First-principles data

Zn5Ga2S8 (space group I-4m2) | HISS | calculated band gap Eg 3.56 eV
K4SeSO6 (space group P3m1), -3% equibiaxial strain in (0001) | BLYP | average ε∞ 2.554 | orientationally averaged refractive index in the long-wavelength limit 1.598 | optical anisotropy Δn (ne − no) -0.042
zinc-blende SiGe (space group F-43m), +1% biaxial strain in the (111) plane | HSEsol | calculated Eg^dir 2.239 eV
MgCd4Se5 (space group R3m), +2.4% biaxial strain in the (0001) plane | PBEsol | E(ε) − E(0) 8.302 meV atom⁻¹ | mean in-plane stress σ∥ (positive = tensile) 1.970 GPa
MgHg2TeSSe (space group P21) | PBEsol | transverse wave speed cT in a polycrystalline solid 1.473 km s⁻¹ | Debye temperature ΘD from the average sound velocity 161.9 K
CuAuSn (space group R-3m), in the CuInSn lattice | HSE03 | density of electronic states g(E) within roughly 0.2 eV on either side of the Fermi level 0.317 states/eV per atom
LaScNi2Sn2 (space group P-3m1) | r²SCAN | bulk resistivity at room temperature 29.5 μΩ·cm
InAl3Sb4 (space group I-42m), +2% equibiaxial strain in (100) | r²SCAN | E(ε) − E(0) 5.987 meV atom⁻¹ | mean in-plane stress σ∥ (positive = tensile) 1.525 GPa
BeZnTe2 (space group R3m), +3% equibiaxial strain in (0001) | LDA | V/N 25.2 Å3/atom
TiRuCoGa (space group F-43m), at p = 8 GPa | PBEsol | density of electronic states g(E) within roughly 0.2 eV on either side of the Fermi level 0.129 states/eV per atom
Cs3Rb5Se4 (space group Pm) | HISS+SOC | calculated band gap Eg 2.86 eV
Ti3TaO (space group Pm-3m) | r²SCAN (remark: without LO-TO splitting) | highest phonon wavenumber at q = 0 (without LO–TO splitting) 540 cm⁻¹
Zr3S2Se4 (space group P3m1) | rVV10 | harmonic average of the effective mass of holes over crystal directions 0.271 m₀ | Hill shear modulus 22.79 GPa | VRH Young's modulus 56.61 GPa | elastic modulus C11 113.5 GPa | elastic modulus C12 25.35 GPa
MgAgInTe3 (space group Cm), in the MgAgGaTe3 lattice | SCAN | calculated Eg^dir 0.785 eV
Al4P3As (space group Amm2) | GFN1-xTB (tight binding) | Hill shear modulus 35.64 GPa | VRH Young's modulus 91.36 GPa | Poisson's ratio from the Hill-averaged bulk and shear moduli 0.282 | Vickers hardness HV from an empirical formula 5.382 GPa | speed of sound (longitudinal, polycrystalline) 6.625 km s⁻¹ | transverse wave speed cT in a polycrystalline solid 3.652 km s⁻¹
CaLaIr (space group P3m1) | HSE06 | softest optical mode frequency at q = 0 (negative if unstable) 87.39 cm⁻¹
Ni2CuGa3 (space group P-3m1) | PBEsol | heat of formation -0.29 eV/atom
Re2MoS5Se (space group Cm) | SCAN+rVV10 | CBM effective mass 0.81 m₀
V2Pb (space group I4/mmm) | r²SCAN | mass density 10.33 g cm⁻³ | mean distance to the closest neighbouring atom 2.663 Å | unit-cell edge length a 3.300 Å | cell parameter along the c axis 9.121 Å | avg. NN distance at the V site (14 neighbors) 2.959 Å
KNa2POS3 (space group Cm) | PBEsol | softest optical mode frequency at q = 0 (negative if unstable) 75.38 cm⁻¹ | average ε∞ 3.487 | orientationally averaged refractive index in the long-wavelength limit 1.867
LuNbO4 (space group P4/nbm) | SevenNet-l3i5 (machine-learned potential) (remark: without LO-TO splitting) | highest phonon wavenumber at q = 0 (without LO–TO splitting) 746 cm⁻¹
C15 NbCr2 (space group Fd-3m) | MS2 | calculated band gap Eg 0.00 eV
CrCu5 (space group P4/mmm) | r²SCAN (remark: not the ground state; doubtful; without LO-TO splitting) | highest phonon wavenumber at q = 0 (without LO–TO splitting) 280 cm⁻¹
CoGe2I6 (space group C2/m) | r²SCAN (remark: doubtful: it includes the strain energy of another functional's geometry) | heat of formation -0.44 eV/atom
PbZn3S2Se2 (space group Pm), in the HgZn3S2Se2 lattice | PET-MAD-S 1.6 (machine-learned potential) | softest optical mode frequency at q = 0 (negative if unstable) 33.48 cm⁻¹
CsOsF6 (space group R-3m) | r²SCAN+D3(BJ) | V/N 18.2 Å3/atom
Ti2Al (space group P63/mmc) | HSE06 | V/N 16.3 Å3/atom
BaPdGa3 (space group I4mm) | MACE-MPA-0 (machine-learned potential) | softest optical mode frequency at q = 0 (negative if unstable) 66.80 cm⁻¹
ScZn2SbS5O (space group P1) | LDA (remark: doubtful: it includes the strain energy of another functional's geometry) | heat of formation -1.04 eV/atom
Ag2PdF3Br (space group Amm2) | PBEsol | heat of formation -0.80 eV/atom
AgZn2Al (space group I-4m2) | PET-OMat-S (machine-learned potential) | elastic modulus C11 111.8 GPa | elastic modulus C12 59.18 GPa | elastic modulus C13 58.83 GPa | elastic modulus C33 108.6 GPa | elastic modulus C44 0.03 GPa
Al3As2Sb (space group P3m1) | PBEsol (remark: doubtful) | CBM effective mass 0.10 m₀